First-principles data

## MoO2Cl2 on Mo(110) with 8.0 preadsorbed Cl atoms per nm², A = 1.12 nm²
RPBE//rev-vdW-DF2 results
remark: a rough estimate, and no saddle; the path's top lies elsewhere
E_barrier for adlayer penetration, from the gas phase: 1.36 eV

## H2 adsorbed on Ru(0001) precovered with 2.5 chd per nm², 1.59 nm² cell, chd: 1,3-cyclohexadiene
RPBE//rev-vdW-DF2 results
remark: a rough estimate, and no saddle
E_barrier for adlayer penetration, from the gas phase: 0.47 eV